Computed values

compound & case & theory & remark & result \\
\hline
Al_Zr near the a-ZrO$_{2}$/a-Al$_{2}$O$_{3}$ interface & a-ZrO$_{2}$ side, 2.7 Å from interface 1, site with 8 O nearest neighbors & hybrid DFT (HSE06) & one site in one model; includes a wider rearrangement of the stack; involves a charge at which the stack's own anions bond to each other; not converged with the cell's size; this method missed its lab check & +1/-1 CTL referenced to the VBM of amorphous ZrO$_{2}$ 1.56 eV; CTL (+1/-1) depth below the a-ZrO$_{2}$ CBM 3.50 eV; +1/-1 CTL referenced to the VBM of amorphous Al$_{2}$O$_{3}$ 1.60 eV; CTL (+1/-1) depth below the a-Al$_{2}$O$_{3}$ CBM 3.84 eV \\
an O vacancy near the interface of amorphous ZrO2 on amorphous SiO2 & 4.1 Å into the amorphous SiO2 from interface 2, at a site bonded to 2 Si & DFT (r2SCAN) & one site in one model; a metastable level in HSE06; not converged with the cell's size; the same calculation in HSE06 missed its lab check & +2/+1 CTL referenced to the VBM of amorphous ZrO$_{2}$ 2.25 eV \\